Computed values

tetragonal Al1 La1 Si1 [I4_1md], (001)-plane biaxial strain: +2.4%
functional: LDA
out-of-plane strain ε_⊥ for the (001) orientation: -1.395 %

ZrTiN2O [Cc]
functional: r²SCAN
hole effective mass (harmonic mean over directions): 1.497 m_e

hcp Ru [P6_3/mmc]
functional: vdW-DF-cx
near-Fermi-level density of states (DOS, window half-width ≈ 0.2 eV): 0.773 states/eV per atom
mean carrier speed at the Fermi energy: 6.989 10⁵ m/s

rhombohedral N2 Sn1 Zn1 [R3m], (0001)-plane biaxial strain: +2%
functional: r²SCAN
volume: 14 A^3/atom

trigonal Cd1 Hg1 S3 Zn1 [P3m1], (0001)-plane biaxial strain: -2.4%
functional: PBE0
calculated band-gap energy: 2.0 eV

Pb5STe4 [I4/mmm]
functional: vdW-DF-C09
volume: 32 A^3/atom

LaCu4Al8 [I4/mmm]
functional: PET-MAD-S 1.6 (machine-learned potential)
c44: 53.24 GPa
Voigt-Reuss-Hill Poisson ratio ν_VRH: 0.231
longitudinal sound velocity v_l (polycrystalline): 5.664 km s⁻¹
polycrystalline shear wave velocity: 3.351 km s⁻¹
Debye temperature from elastic constants: 443.6 K

tetragonal Cd1 O2 Se1 Sn1 [P4/mmm]
functional: GGA-PBEsol
near-Fermi-level density of states (DOS, window half-width ≈ 0.2 eV): 0.209 states/eV per atom